Simulation summary

compound, space group, case, theory, remark, strain energy [meV per atom]
rhombohedral Si4GeSn3, "R3m, rhombohedral", "+2% biaxial strain in the (0001) plane, other dimensions held", HSE, doubtful, 8.979